Simulation summary

With rev-vdW-DF2, we obtain for Ge₂TaSbTe₅ [P3m1, No. 156] a volume of 29 Å³ per atom.
With DFT-PBEsol, we obtain for EuGeSb2 [P3m1] (on the lattice of EuSiSb2) (remark: doubtful) a density of states within about 0.2 eV of the Fermi level of 0.894 states/eV per atom and a spin polarisation near the Fermi level of 24.71 %.
With MACE-MPA-0 (machine-learned potential), we obtain for Sn₂Cu₃Ni₂Co [Pm, No. 6] a volume of 13 Å³ per atom.
Calculations on AlGaP₂ [Pm, No. 6] (Pm ordering, 56% unlike pairs) with DFT-PBEsol yield a volume of 20 Å³ per atom.
With DFT (LDA), we obtain for Sn3GeO8 [Pmmm] (-1% biaxial strain in the (001) plane) a theoretical smallest direct gap of 0.652 eV.
With SevenNet-0 (machine-learned potential), we obtain for MnFeSn [P63/mmc] a formation energy of 0.1 eV per atom.
Calculations on Ti₂WNbO₈ [P2/m, No. 10] ((010)-plane biaxial strain: +2%) with PET-OMAD-S (machine-learned potential) yield an energy relative to the unstrained cell of 9.855 meV/atom and a mean in-plane stress, positive in tension of 7.200 GPa.
With RPBE, we obtain for BiMn₂Br [P3m1, No. 156] a largest spin moment on one atom of 4.282 μB.
Calculations on a 2D form of NbS₂ (biaxially strained in plane by +2%) with DFT-PBEsol yield a density of states at the Fermi level of 0.961 states/eV per atom, an energy relative to the unstrained cell of 10.96 meV/atom and a mean in-plane stress, positive in tension of 2.799 N/m.
With MS2, we obtain for BaCaTi2O6 [P4mm] (+1.5% biaxial strain in the (001) plane) a theoretical smallest direct gap of 2.743 eV.
With PET-OMat-S (machine-learned potential), we obtain for MoZrCSi [R3m, No. 160] a shear modulus (Hill average) of 29.71 GPa, a Young's modulus (Hill average) of 84.05 GPa, an elastic constant C11 of 225.4 GPa, an elastic constant C12 of 124.0 GPa, an elastic constant C13 of 135.8 GPa and an elastic constant C33 of 234.9 GPa.
Calculations on AlLiH₄ [P4̄3m, No. 215] (+1.5% (110) biaxial strain, out-of-plane dimension fixed) with DFT-PBEsol yield an energy relative to the unstrained cell of 0.511 meV/atom and a mean in-plane stress, positive in tension of 0.773 GPa.
With DFT-PBEsol, we obtain for LiMgAuSn [F-43m] a formation energy of -0.4 eV per atom.
Calculations on PbGeCl2I2 [R-3m] with DFT-PBEsol yield a theoretical band gap of 1.2 eV.
With PET-OMAD-S+D3(BJ) (machine-learned potential), we obtain for AlAgSSe [R3m, No. 160] (remark: without LO-TO splitting) a highest zone-center phonon of 529 cm⁻¹.
With DFT-PBE, we obtain for a 2D form of SnTiSe₄ (biaxially strained in plane by +3.2%) a work function of 5.9 eV.